Simulation summary

compound & space group & case & expt. & method & remark & result \\
\hline
Be2YNbSi2 & P-3m1 & neutral Be vacancy, 24-atom cell, from the pure elements & - & PBEsol & doubtful: it includes the strain energy of another functional's geometry & formation energy E$_f$ 0.81 eV \\
trigonal palladium silicide & P31m, no. 157 & point defect Zn$_{Si}$ (site 2 of 2), site fraction 1/9 & - & PBEsol & doubtful & ΔE$_{sub}$ 1.53 eV \\
rock-salt calcium selenide & - & - & band gap = 3.85 eV (NaCl type, single crystal, 2 K, indirect, X conduction band to Γ valence band) & HSE06@PBE & - & calculated max. energy gap near E$_F$ 3.161 eV; calculated E$_{gap}$ (HOMO-LUMO) 3.161 eV \\
Pd & Fm-3m & (001) surface, 13.7 Å film & Pd (fcc, Fm-3m): work function = 4.97 eV (photoelectric) & r2SCAN & - & electron work function 5.11 eV \\
Mn3Ir & P63/mmc & (0001) surface, 6.0 Å film & - & PBEsol & doubtful & mean NN distance 2.407 Å; vertical distance between the film's topmost and bottommost nuclei 3.925 Å; minimum nearest-neighbour distance 2.376 Å \\
rhombohedral ruthenium iron chloride (RuFeCl$_6$) & R3, no. 146 & freestanding sheet, number of layers: 2 & - & PBE & - & largest atomic spin magnetic moment 3.815 μ_B \\
ilmenite nickel titanium oxide & R$\bar{3}$, no. 148 & (0001)-oriented surface, d$_{slab}$ = 4.5 Å & - & SevenNet-l3i5 (machine-learned potential) & - & surface energy per unit area 1.54 J m-2 \\
orthorhombic SnSiO$_4$ & C222$_1$, no. 20 & (110)-oriented surface, d$_{slab}$ = 15.3 Å & - & SevenNet-0 (machine-learned potential) & - & surface energy per unit area 0.50 J m-2 \\
tetragonal WMo$_2$ intermetallic & I4/mmm, no. 139 & (001)-oriented surface, d$_{slab}$ = 4.7 Å & - & EAM (force field) & - & surface energy per unit area 2.36 J m-2 \\
orthorhombic Pt$_2$GeSi & Pmma, no. 51 & - & - & PET-MAD-S 1.6 (machine-learned potential) & without LO-TO splitting & highest Γ-point phonon frequency 319 cm⁻¹ \\
tetragonal strontium lanthanum gallate & I4mm, no. 107 & point defect v$_{O}^{0}$ (next to 2 Ga), 35-atom simulation cell, with respect to the elemental phases & - & WC & doubtful: it includes the strain energy of another functional's geometry & formation energy E$_f$ 5.11 eV \\
TaSnS2 & P63/mmc & (11-20) surface, 8.2 Å film & - & PBEsol & - & mean NN distance 2.501 Å; vertical distance between the film's topmost and bottommost nuclei 6.811 Å; minimum nearest-neighbour distance 2.352 Å \\
alpha-germanium monoselenide & - & freestanding sheet, 1 monolayer & - & PBE+rVV10L & doubtful: it includes the strain energy of another functional's geometry & formation energy from the elements -0.15 eV atom⁻¹ \\
hexagonal molybdenum titanium carbide (MoTiC$_2$) & P$\bar{6}$m2, no. 187 & (11$\bar{2}$0)-oriented surface, d$_{slab}$ = 5.4 Å & - & r2SCAN & doubtful: the cells may differ in a second way, such as a distortion that only some of them made, so their differences needn't come from the stated change & surface energy per unit area 2.38 J m-2 \\
willemite-II silicon nitride & I$\bar{4}$3d, no. 220 & point defect Bi$_{Si}$, site fraction 1/12 & - & LDA & doubtful: the moment doesn't fit the electron count, so bands are partly filled on this k-mesh & net magnetic moment of the simulation cell (spin only) 0.849 μ_B; largest atomic spin magnetic moment 0.167 μ_B \\
cubic aluminum nitride & F$\bar{4}$3m, no. 216 & (110)-oriented surface, d$_{slab}$ = 12.4 Å & AlN (P63mc): ionisation energy = 9.5 eV (air-exposed epitaxial film, unchanged after sputter and anneal, synchrotron ARUPS) & r2SCAN+D3(BJ) & - & ionization energy 5.84 eV \\
vacancy-ordered double perovskite cesium hexabromotellurate & - & - & - & PBE+D3(BJ) & - & conduction-band effective mass 0.41 m₀ \\
tetragonal molybdenum tungsten oxide (MoWO$_6$) & P4mm, no. 99 & - & - & PET-OMAD-S (machine-learned potential) & doubtful: the cell and its end members may not have kept one structure & alloy formation enthalpy from the P4/nmm parent compounds WO$_3$ and MoO$_3$ 2.871 meV atom⁻¹ \\
trigonal Ga$_3$AsSb$_2$ & P3m1, no. 156 & point defect v$_{Ga}^{0}$ (next to 4 Sb), 24-atom simulation cell, with respect to the elemental phases & - & PET-OMat-S (machine-learned potential) & - & formation energy E$_f$ 1.87 eV \\
tetragonal Zn$_5$S$_4$Te & I$\bar{4}$m2, no. 119 & (100)-oriented surface, d$_{slab}$ = 5.9 Å & - & r2SCAN & - & calculated direct gap E$_g$,dir 1.850 eV \\
SnGeSSe & Pmc21 & (110) surface, 5.8 Å film & - & PBEsol & - & ionization energy 4.84 eV \\
AlAsO4 & P3121 & - & - & r2SCAN & - & conduction-band effective mass 0.52 m₀ \\
monoclinic Ge$_5$SiN$_8$ & Pm, no. 6 & - & - & LDA & - & calculated max. energy gap near E$_F$ 2.539 eV; calculated E$_{gap}$ (HOMO-LUMO) 2.539 eV \\
ScAlN2 & P4/mmm & (110) surface, 8.7 Å film & - & PET-OMAD-S (machine-learned potential) & - & surface energy per unit area 1.16 J m-2 \\